DFT results

crystal & space group & case & theory & remark & result \\
\hline
YSc2InN4 & Pmmm & - & DFT-PBEsol & - & VRH shear modulus G 117.8 GPa; Hill-averaged Young's modulus 293.2 GPa; Hill-averaged Poisson ratio 0.244; polycrystalline P-wave velocity 7.697 km/s; polycrystalline transverse sound velocity 4.478 km/s \\
Y2GaAlC & P4/mmm & - & DFT-HSE06 & - & mean atomic volume 19.2 Å³ per atom \\
Cd3ZnS3Te & No. 6 & - & Stillinger-Weber (force field) & - & mean atomic volume 25.7 Å³ per atom \\
ordered Mg0.8Zn0.2Te & No. 119 & - & DFT-r2SCAN & - & isotropic average of the lattice thermal conductivity tensor at 300 K 10.14 W/m-K; κ_L perpendicular to c at 300 K 11.39 W/m-K; isotopically pure lattice thermal conductivity κ_pure at 300 K, averaged over x, y and z 10.57 W/m-K \\
ZnHfN2 & No. 141 & - & DFT-PBEsol & - & polycrystalline transverse sound velocity 3.122 km/s; θ_D^el 462.9 K \\
ordered Hg0.5Zn0.5Se & No. 115 & - & DFT-PBEsol & - & bulk modulus K 58 GPa \\
Pt3Ge2 & No. 63 & - & DFT (LDA) & - & density of states N(E) averaged over approximately E_F ± 0.4 eV 0.393 states/eV per atom \\
Ba2MgS2BrCl & I4mm & - & DFT-r2SCAN & - & enthalpy of formation -2.35 eV/atom \\
Sc2VPO8 & No. 119 & - & DFT-PBEsol & - & polycrystalline P-wave velocity 8.165 km/s; polycrystalline transverse sound velocity 4.208 km/s; θ_D^el 629.4 K \\
SbNS & P21/c & - & HLE17 & - & computed electronic band gap 1.60 eV \\
InGa2Al2P5 & No. 119 & - & DFT-PBEsol & - & computed minimum direct energy gap 1.232 eV \\
Ca4YScTe6 & No. 12 & - & DFT-HSE06 & - & computed electronic band gap 0.00 eV \\
ScTi2N3 & No. 164 & - & DFT-HSE06 & - & enthalpy of formation -1.93 eV/atom \\
NiAgIn & No. 74 & - & r2SCAN+rVV10 & - & enthalpy of formation 0.02 eV/atom \\
CaMg2NP & No. 123 & - & PET-OMat-S+D3(BJ) (machine-learned potential) & - & mean atomic volume 16.2 Å³ per atom \\
Cu5In & No. 12 & - & WC & doubtful: it includes the strain energy of another functional's geometry & enthalpy of formation 0.02 eV/atom \\
Zr3TaC & Pm-3m & on the lattice of Ti3TaC & DFT-r2SCAN & without LO-TO splitting & highest Γ-point phonon frequency 706 cm^-1 \\
NbAl & Cmmm & - & DFT-r2SCAN & - & ρ(300 K) 10.0 μΩ·cm \\
Ti3Nb3Si4 & No. 38 & - & SCAN & - & computed electronic band gap 0.00 eV \\
Co2Zn2Ge & No. 164 & -2.4% axial strain in the [11-20] direction & HISS & - & wavenumber of the lowest-lying optical phonon at the Brillouin zone centre (negative if imaginary) -106.8 cm^-1 \\
Ta2W3Ti2 & No. 166 & - & DFT-r2SCAN & - & mass density 14.50 g/cm³; mean nearest-neighbour (NN) spacing 2.718 Å; lattice parameter a 4.564 Å; length of lattice vector c 19.22 Å; avg. NN distance at the Ti site (8 neighbors) 2.787 Å \\
Hf4GaAlN2 & P-6m2 & on the lattice of Ti4GaAlN2 & DFT-r2SCAN & - & 300 K lattice-scattering resistivity in the basal plane 15.41 μΩ·cm; 300 K lattice-scattering resistivity along c 23.17 μΩ·cm; electron-phonon coupling strength λ 0.323; mean free path of electrons at 300 K 9.234 nm \\
NaTlS & No. 156 & - & N12 & - & computed electronic band gap 1.54 eV \\
V2WIn & P4/mmm & on the lattice of Ti2WIn & LDA (VWN) & - & density of states N(E) averaged over approximately E_F ± 0.2 eV 1.116 states/eV per atom; Fermi-surface average of v_F 2.156 10⁵ m/s; highest spin moment of any atom 0.000 μ_B \\